Simulation summary

* W at a Σ = 13 (510)[001] symmetric tilt GB in body-centred cubic Mo, substitutional at a Mo site 3.5 Å from the GB plane, one solute per 0.76 nm²: r2SCAN (remark: this method missed its lab check) dopant or impurity segregation energy, bulk Mo substitutional site as zero (negative if trapped) 0.04 eV